First-principles data

transition-state theory with Eckart tunneling on PW6B95-D3(BJ)//ωB97X-D3(BJ) run on vapor-phase protolysis MoO2Br2 + CH3C(O)OH -> MoO2(CH3C(O)O)Br + HBr (remark: the same calculation in ωB97M-V missed its lab check on rates) finished: log10 of the rate constant in cm³ molecule⁻¹ s⁻¹ (100 °C, high-pressure limit) = -20.1, log10 of the rate constant in cm³ molecule⁻¹ s⁻¹ (200 °C, high-pressure limit) = -19.1, log10 of the rate constant in cm³ molecule⁻¹ s⁻¹ (300 °C, high-pressure limit) = -18.3, log10 of the rate constant in cm³ molecule⁻¹ s⁻¹ (400 °C, high-pressure limit) = -17.8
transition-state theory with Eckart tunneling on CCSD(T)//ωB97X-D3(BJ) run on reaction of Mo(OH)2Cl2 with H2O to form Mo(OH)3Cl and HCl in the gas phase (remark: the same calculation in ωB97M-V missed its lab check on rates; overstated, as the saddle lies below the reactants; its basis overbinds saddles with such heavy atoms, so the barrier is probably too low) finished: log10 of the rate constant in cm³ molecule⁻¹ s⁻¹ (100 °C, high-pressure limit) = -14.2, log10 of the rate constant in cm³ molecule⁻¹ s⁻¹ (200 °C, high-pressure limit) = -13.6, log10 of the rate constant in cm³ molecule⁻¹ s⁻¹ (300 °C, high-pressure limit) = -13.4, log10 of the rate constant in cm³ molecule⁻¹ s⁻¹ (400 °C, high-pressure limit) = -13.4
transition-state theory with Eckart tunneling on PBE0-D3(BJ)//ωB97X-D3(BJ) run on gas-phase silylation Cu(iPr-amd) + SiHCl3 → Cu(SiCl3) + HiPr-amd, HiPr-amd: N,N'-diisopropylacetamidine, iPr-amd: N,N'-diisopropylacetamidinate (remark: not checked against measurements; overstated, as the saddle lies below the reactants; the pair may be trapped as a complex) finished: log10 of the rate constant in cm³ molecule⁻¹ s⁻¹ (100 °C, high-pressure limit) = -9.6, log10 of the rate constant in cm³ molecule⁻¹ s⁻¹ (200 °C, high-pressure limit) = -9.9, log10 of the rate constant in cm³ molecule⁻¹ s⁻¹ (300 °C, high-pressure limit) = -10.7, log10 of the rate constant in cm³ molecule⁻¹ s⁻¹ (400 °C, high-pressure limit) = -11.4
transition-state theory with Eckart tunneling on CCSD(T)//ωB97X-D3(BJ) run on homogeneous gas reaction in which SnCl4 and SiH(CH3)3 swap ligands to yield SnHCl3 and SiCl(CH3)3 (remark: not checked against measurements; its basis overbinds saddles with such heavy atoms, so the barrier is probably too low) finished: log10 of the rate constant in cm³ molecule⁻¹ s⁻¹ (100 °C, high-pressure limit) = -31.0, log10 of the rate constant in cm³ molecule⁻¹ s⁻¹ (200 °C, high-pressure limit) = -27.5, log10 of the rate constant in cm³ molecule⁻¹ s⁻¹ (300 °C, high-pressure limit) = -25.2, log10 of the rate constant in cm³ molecule⁻¹ s⁻¹ (400 °C, high-pressure limit) = -23.5
transition-state theory with Eckart tunneling on PBE0-D3(BJ)//ωB97X-D3(BJ) run on reaction of Sn(CH3)4 with PH3 to form Sn(CH3)3(PH2) and CH4 in the gas phase (remark: the same calculation in ωB97M-V missed its lab check on rates) finished: log10 of the rate constant in cm³ molecule⁻¹ s⁻¹ (100 °C, high-pressure limit) = -41.7, log10 of the rate constant in cm³ molecule⁻¹ s⁻¹ (200 °C, high-pressure limit) = -35.7, log10 of the rate constant in cm³ molecule⁻¹ s⁻¹ (300 °C, high-pressure limit) = -31.7, log10 of the rate constant in cm³ molecule⁻¹ s⁻¹ (400 °C, high-pressure limit) = -28.8
transition-state theory with Eckart tunneling on r2SCAN-D4//ωB97X-D3(BJ) run on gas-phase abstraction by OH from the cobalt complex Co(tmeda)Cl2, yielding Co(CH3N(CH3)CH2CHN(CH3)CH3)Cl2 and H2O, tmeda: tetramethylethylenediamine (remark: not checked against measurements; spin-contaminated; part of the path wasn't followed, so the barrier may be higher; a far lower saddle may exist) finished: log10 of the rate constant in cm³ molecule⁻¹ s⁻¹ (100 °C, high-pressure limit) = -9.9, log10 of the rate constant in cm³ molecule⁻¹ s⁻¹ (200 °C, high-pressure limit) = -10.5, log10 of the rate constant in cm³ molecule⁻¹ s⁻¹ (300 °C, high-pressure limit) = -10.8, log10 of the rate constant in cm³ molecule⁻¹ s⁻¹ (400 °C, high-pressure limit) = -11.0
transition-state theory with Eckart tunneling on PW6B95-D3(BJ)//ωB97X-D3(BJ) run on reaction of GeH4 with CH3CH(CH3)OH to form GeH3OCH(CH3)2 and H2 in the gas phase (remark: the same calculation in ωB97M-V missed its lab check on rates) finished: log10 of the rate constant in cm³ molecule⁻¹ s⁻¹ (100 °C, high-pressure limit) = -37.8, log10 of the rate constant in cm³ molecule⁻¹ s⁻¹ (200 °C, high-pressure limit) = -32.8, log10 of the rate constant in cm³ molecule⁻¹ s⁻¹ (300 °C, high-pressure limit) = -29.4, log10 of the rate constant in cm³ molecule⁻¹ s⁻¹ (400 °C, high-pressure limit) = -27.0
transition-state theory with Eckart tunneling on r2SCAN-D4//ωB97X-D3(BJ) run on reaction of TiI4 with HBr to form TiBrI3 and HI in the gas phase (remark: the same calculation in ωB97M-V missed its lab check on rates) finished: log10 of the rate constant in cm³ molecule⁻¹ s⁻¹ (100 °C, high-pressure limit) = -18.2, log10 of the rate constant in cm³ molecule⁻¹ s⁻¹ (200 °C, high-pressure limit) = -16.9, log10 of the rate constant in cm³ molecule⁻¹ s⁻¹ (300 °C, high-pressure limit) = -16.0, log10 of the rate constant in cm³ molecule⁻¹ s⁻¹ (400 °C, high-pressure limit) = -15.3
transition-state theory with Eckart tunneling on PW6B95-D3(BJ)//ωB97X-D3(BJ) run on reaction of Al(CH3)2Cl with HBr to form Al(CH3)BrCl and CH4 in the gas phase (remark: the same calculation in ωB97M-V missed its lab check on rates) finished: log10 of the rate constant in cm³ molecule⁻¹ s⁻¹ (100 °C, high-pressure limit) = -14.2, log10 of the rate constant in cm³ molecule⁻¹ s⁻¹ (200 °C, high-pressure limit) = -13.9, log10 of the rate constant in cm³ molecule⁻¹ s⁻¹ (300 °C, high-pressure limit) = -13.8, log10 of the rate constant in cm³ molecule⁻¹ s⁻¹ (400 °C, high-pressure limit) = -13.6
transition-state theory with Eckart tunneling on PBE0-D3(BJ)//ωB97X-D3(BJ) run on the gas-phase ligand exchange TaH(CH3)2Cl2 + SiH4 → TaH2(CH3)Cl2 + SiH3CH3 (remark: not checked against measurements) finished: log10 of the rate constant in cm³ molecule⁻¹ s⁻¹ (100 °C, high-pressure limit) = -26.1, log10 of the rate constant in cm³ molecule⁻¹ s⁻¹ (200 °C, high-pressure limit) = -23.6, log10 of the rate constant in cm³ molecule⁻¹ s⁻¹ (300 °C, high-pressure limit) = -22.0, log10 of the rate constant in cm³ molecule⁻¹ s⁻¹ (400 °C, high-pressure limit) = -20.8
transition-state theory with Eckart tunneling on CCSD(T)//ωB97X-D3(BJ) run on reaction of RhCl3 with HBr to form RhBrCl2 and HCl in the gas phase (remark: the same calculation in ωB97M-V missed its lab check on rates; a ground state's spin is unsure; overstated, as the saddle lies below the reactants; its basis overbinds saddles with such heavy atoms, so the barrier is probably too low) finished: log10 of the rate constant in cm³ molecule⁻¹ s⁻¹ (100 °C, high-pressure limit) = -10.5, log10 of the rate constant in cm³ molecule⁻¹ s⁻¹ (200 °C, high-pressure limit) = -11.0, log10 of the rate constant in cm³ molecule⁻¹ s⁻¹ (300 °C, high-pressure limit) = -11.4, log10 of the rate constant in cm³ molecule⁻¹ s⁻¹ (400 °C, high-pressure limit) = -11.5
transition-state theory with Eckart tunneling on PW6B95-D3(BJ)//ωB97X-D3(BJ) run on the gas-phase protolysis SiH2I2 + (CH3)3CNH2 → SiHI2NHC(CH3)3 + H2 (remark: the same calculation in ωB97M-V missed its lab check on rates) finished: log10 of the rate constant in cm³ molecule⁻¹ s⁻¹ (100 °C, high-pressure limit) = -33.0, log10 of the rate constant in cm³ molecule⁻¹ s⁻¹ (200 °C, high-pressure limit) = -29.6, log10 of the rate constant in cm³ molecule⁻¹ s⁻¹ (300 °C, high-pressure limit) = -27.2, log10 of the rate constant in cm³ molecule⁻¹ s⁻¹ (400 °C, high-pressure limit) = -25.5